1. Au1 Se2 Tl1 in P4/mbm: HSE computed lowest direct bandgap 1.07 eV, ρ 8.17 g/cm³, decomposition energy ΔE_d (compound minus competing phases) 3 meV per atom